Simulation summary

When a vacancy of N in wurtzite AlN (P63mc) (charge +3, atom: N with 5 Al at 1.93 to 2.20 Å, 4.8 Å from the defect) is calculated with r²SCAN, the ground-state Bader charge of N is -2.43 e and the defect-induced change in the Bader charge on nitrogen is -0.03 e.
We ran r²SCAN on substitutional zirconium on the silicon site (ZrSi) in beta-trisilicon tetranitride (No. 176) (charge 0, atom: N with 2 Si at 1.68 to 1.69 Å and 1 Zr at 2.00 Å, 2.0 Å from the defect) and found that its ground-state Bader charge of N is -2.13 e and its defect-induced change in the Bader charge on nitrogen is 0.18 e.
When the hydrogen–phosphorus complex (H_i–P_N) in gallium(III) nitride (charge +1, atom: N with 1 H at 1.02 Å and 3 Ga at 1.95 to 1.98 Å, 1.0 Å from the defect) is calculated with r²SCAN, the ground-state Bader charge of N is -1.48 e and the defect-induced change in the Bader charge on nitrogen is 0.13 e.
When an N atom (in C7H19HfN2O; bonded to 2 C and Hf; one of 2 alike) of the adsorbed product of the step O-Hf(NEtMe)3* + MeOH → O-Hf(NEtMe)2(OMe)* + HNEtMe (earlier: Hf(NEtMe)4 binds at O-H and loses NEtMe as HNEtMe) on (101) surface of α-cristobalite SiO2 with a single-silanol density of 4.9 nm⁻² (0.61 nm⁻² coverage) is calculated with r2SCAN on r2SCAN+rVV10 geometries (remark: the product may have lower forms), the ground-state Bader charge of N is -1.30 e, the Bader charge on N in the core-hole state, including the charge of the hole is -1.20 e, the number of electrons gained by the adsorbate on core-hole formation from Bader analysis, which overestimates the charge transfer is 0.11 and the spread of the N 1s initial-state shifts across like atoms (highest minus lowest) is 0.28 eV.
When an N atom (in C11H24N3Zr, which has no bond to the surface; bonded to 2 C and Zr; one of 2 alike) of reacted ZrCp(NMe2)3 (turned into C11H24N3Zr (with H from the slab, with no bond to the surface)) on 1 ML H(fcc)/Ru(0001) (0.99 nm⁻² coverage) is calculated with r2SCAN on r2SCAN+rVV10 geometries (remark: other products may be lower; the hole is probably overscreened in this small cell; a charge-transfer final state, so the main line may lie higher), the Bader charge on N in the core-hole state, including the charge of the hole is -1.21 e and the number of electrons gained by the adsorbate on core-hole formation from Bader analysis, which overestimates the charge transfer is 0.78.